wolframite-type ScTaO4, gadolinium incorporated on the scandium sublattice, on 1 of 4 sublattice sites; HSE (remark: doubtful: it includes the strain energy of another functional's geometry); energy of substitution: 0.46 eV